Calculated properties

CuPt3Ca2 (R-3m, no. 166), neutral Cu vacancy defect, 24-atom cell, from the pure elements
functional: TM
remark: doubtful: it includes the strain energy of another functional's geometry
formation energy: 1.5 eV

Ga4Al3Sb7 (R3), neutral Al vacancy, 28-atom cell, from the pure elements
functional: r2SCAN+D4
formation energy: 2.8 eV

Mg3Zn8Ga (Cm), neutral Zn vacancy (site 2 of 6), 36-atom cell, from the pure elements
functional: HSE06
remark: doubtful: it includes the strain energy of another functional's geometry
formation energy: 0.2 eV

AlNiHf4 (P4/mcc, no. 124), neutral Hf vacancy defect, 24-atom cell, from the pure elements
functional: r2SCAN+rVV10
formation energy: 2.8 eV

ordered In0.5Ga0.375Al0.125Sb (Pm, no. 6), neutral Sb vacancy defect (site 2 of 8), 32-atom cell, from the pure elements
functional: r²SCAN
formation energy: 2.5 eV

GeSi13 (R3, no. 146), neutral H interstitial, 28-atom cell, Si-rich
functional: r²SCAN
formation energy: 1.6 eV

SnCdKCs (Amm2, no. 38), neutral antisite Cd on the Sn sublattice (site 2 of 2), 32-atom cell, from the pure elements
functional: r²SCAN
formation energy: 1.4 eV

Na2FrP (Pmmn, no. 59), neutral Fr vacancy defect, 32-atom cell, from the pure elements
functional: r2SCAN+D4
formation energy: 1.7 eV

HfTaNb6 (Amm2), neutral Nb vacancy (site 4 of 4), 32-atom cell, from the pure elements
functional: N12
remark: doubtful: it includes the strain energy of another functional's geometry
formation energy: 2.8 eV

Mg4RbP2As (P4/mmm, no. 123), neutral Rb vacancy defect, 32-atom cell, from the pure elements
functional: PBEsol
formation energy: 3.0 eV

Ga2ZnCu9 (P4/mmm, no. 123), neutral Cu vacancy defect (site 1 of 4), 48-atom cell, from the pure elements
functional: PBEsol
formation energy: 1.1 eV

TaFeMg2O6 (R3, no. 146), neutral Ta vacancy defect, 40-atom cell, from the pure elements
functional: r2SCAN+rVV10
remark: not the ground state
formation energy: 13.6 eV

TiInAg3Se4 (P-43m, no. 215), neutral antisite Ag on the Ti sublattice, 36-atom cell, from the pure elements
functional: LDA
remark: doubtful: it includes the strain energy of another functional's geometry
formation energy: 4.8 eV

Mo8W (I4/mmm, no. 139), neutral Mo vacancy defect (next to 6 Mo and 2 W), 27-atom cell, W-rich
functional: r²SCAN
remark: doubtful
formation energy: 3.4 eV

Ga2TeS, neutral S vacancy in a sheet, 32-atom cell, from the pure elements
functional: SevenNet-0 (machine-learned potential)
formation energy: 2.0 eV

NbTi4ZrN6 (P3m1, no. 156), neutral N vacancy defect (site 3 of 6), 48-atom cell, from the pure elements
functional: r²SCAN
remark: doubtful: the cells may differ in a second way, such as a distortion that only some of them made, so their differences needn't come from the stated change
formation energy: 3.0 eV

LaInPo2 (Amm2), neutral Cu interstitial, 24-atom cell, from the pure elements
functional: PBEsol
formation energy: 1.0 eV

Ga2Al4N3P3 (P3m1), neutral Cu interstitial, 48-atom cell, from the pure elements
functional: PBEsol
remark: doubtful
formation energy: 1.7 eV

ordered Sc0.125Ga0.5Al0.375N (Cm, no. 8), neutral Al vacancy defect (site 1 of 3), 32-atom cell, from the pure elements
functional: HSE06
remark: doubtful: the cell, or its vacuum, may be too small for this result
formation energy: 8.7 eV

ordered Sr2PCl0.5Br0.5 (P2/m, no. 10), neutral P vacancy defect (site 1 of 2), 32-atom cell, from the pure elements
functional: r2SCAN+D3(BJ)
formation energy: 4.3 eV

Zn3GeSb4 (I-42m, no. 121), neutral antisite Sb on the Zn sublattice (site 1 of 2), 32-atom cell, from the pure elements
functional: PET-OMAD-S (machine-learned potential)
formation energy: -0.3 eV

Ni4RhNb (F-43m, no. 216), neutral antisite Rh on the Nb sublattice, 24-atom cell, from the pure elements
functional: SevenNet-l3i5 (machine-learned potential)
formation energy: 1.8 eV

Sn2Al3CoLa3 (P31m, no. 157), neutral antisite Co on the La sublattice, 27-atom cell, from the pure elements
functional: PBEsol
formation energy: 3.5 eV

Sn2Sb2Te5 (Cm, no. 8), neutral Sb vacancy defect (site 1 of 2), 36-atom cell, from the pure elements
functional: BLYP
remark: doubtful: it includes the strain energy of another functional's geometry
formation energy: -0.1 eV